First-principles data

Compound  Space group  Case  Method  Remark  Result
near-interface W_In plus H in an a-Al₂O₃/a-In₃GaZn₂O₈ stack  -  2.5 Å into the amorphous In3GaZn2O8 from interface 1  hybrid DFT (HSE06)  one site in one model; its depth differs with its charge  net spin magnetic moment in charge state +4 0.00 μ_B
an O vacancy with added F near the interface of amorphous Al2O3 on amorphous InGaZnO4  -  2.4 Å into the amorphous InGaZnO4 from interface 1  hybrid DFT (HSE06)  one site in one model; a nearby site is lower; a lower state of another sort isn't counted; a lower structure may be missing; includes a wider rearrangement of the stack; not checked against measurements  binding energy versus interstitial F 6.3 Å into amorphous InGaZnO₄, positive if bound, n-type limit with E_F at the a-InGaZnO₄ CBM 2.12 eV
electron-induced loss of a singly charged oxygen cation from gas-phase GeO(OH) leaving neutral Ge(OH) and 2 free electrons  -  -  PBE0-D3(BJ)//ωB97X-D3(BJ)  not checked against measurements  thermodynamic threshold energy at 0 K 17.89 eV
ZB InP  -  oxygen dopant on a phosphorus site, charge 0, spin 1/2, about Td symmetry, nucleus: P with 4 In at 2.56 Å, 10.22 Å from the atom with the most spin, mean of 4 alike  r2SCAN on HSE06 geometries  -  spin-up minus spin-down electron count in the atom's Voronoi cell 0.001 electrons
Pt5AgSi  P4/mmm  r2SCAN structure  r2SCAN+SOC  -  ρ₀λ product along a (constant mean free path approximation) 10.4 ×10⁻¹⁶ Ω m²; ρ₀λ product along c (constant mean free path approximation) 14.1 ×10⁻¹⁶ Ω m²; ρ·λ (constant-MFP model, with ρ taken as 3/Tr σ) 11.4 ×10⁻¹⁶ Ω m²
a-Al₂O₃ between two TiN(001) contacts (5.2 extra O/nm²)  -  model's 2 O atoms bonded to three Al and one Ti in the amorphous Al2O3 in a stack  PBEsol on r2SCAN geometries  atoms' shifts narrowly missed their lab check; one small model of the interface; the stack has a lower, rebuilt form; the shift's zero is unsure by a few tenths of an eV  mean O 1s binding energy shift in the initial-state approximation, relative to the average binding energy in amorphous Al₂O₃ at 3–5.5 Å from the metal 0.64 eV; lowest O 1s binding energy shift without final-state screening, with zero at the mean line in amorphous Al₂O₃ at a distance of 3 to 5.5 Å from the metal 0.51 eV; maximum initial-state ΔE_B(O 1s) relative to the mean E_B at 3–5.5 Å from the metal in amorphous Al₂O₃ 0.77 eV
H₂* → 2 H* on Cl-precovered Rh(111) (7.0 Cl/nm²)  -  1.01 nm² cell  harmonic transition-state theory on RPBE//rev-vdW-DF2  -  log10 of the forward rate coefficient in s⁻¹ at 200 °C 6.4; log10 of the forward rate coefficient in s⁻¹ at 300 °C 7.0; log10 of the forward rate coefficient in s⁻¹ at 400 °C 7.5; log10 k_b (s⁻¹ per site, unit coverages) at 300 °C 8.7; base-10 logarithm of the reaction probability per incident gas molecule at 300 °C, if not blocked by the layer -5.4
(Mg, Zr)-codoped wurtzite AlN (25% and 25% of cation sites, respectively) with consecutive basal planes filled in turn by the dopants  -  stress-free, Al24Mg12Zr12N48 cell  DFT (LDA)  -  c-axis longitudinal acoustic velocity with piezoelectric stiffening 7.98 km/s
the gas-phase dissociation Sn(NHMe)4 → Sn(NHMe)3 + NHMe  -  -  B2GP-PLYP-D3(BJ)//ωB97X-D3(BJ)  not checked against measurements  BDE(0 K) 2.70 eV
dried a-SiO₂ with strained, exposed Si atoms and 1.4 free OH groups per nm²  -  C atom (bonded to 3 H and C; one of 3 alike) of intact adsorbed tBuCOOH, coverage 0.69 per nm²  HSE06 ΔSCF on r2SCAN+rVV10 geometries  its lab check passed, but had no case like this; one small patch, and a learned potential made the glass; the surface is metastable, as it has a lower form; at best metastable, as a reacted form is lower  binding energy E_b of the carbon 1s level with respect to the vacuum level of the surface without adsorbates (calibrated to one measured line) 291.25 eV
aqueous V-O scission with F⁻ as the etching species (VO(OH)₂-OVO(OH)₂ cluster for V₂O₅)  -  3 further explicit waters, etchant at 1 mol/L, a path on which the metal first binds the new group  ωB97M-V/SMD//B3LYP-D4  this method missed its lab check; the metal has fewer neighbors than in many solids, so may react far more easily than its film; the metal may hold too few waters; ωB97M-V's barriers on metals are below measured ones; forms with a further bridge, which can be much lower, were left out  largest free energy barrier at 25 °C measured from the reactants or any preceding minimum 33.3 kJ mol⁻¹; log10 of the pseudo-first-order Eyring rate constant per bond in s⁻¹ at 25 °C and 1 mol/L etchant 7.0
polar o-ZrO₂ (Pca2_1) with a cation sublattice that is 12.5% Ta and 3.12% vacant, the vacancies compensating the Ta  -  stress-free, one quasi-random Zr27Ta4O64 cell, uniform polarization reversal with the polar and spacer layers swapping roles  HSE06 on r2SCAN+rVV10 geometries  not checked against measurements  ferroelectric switching barrier 42.5 meV per formula unit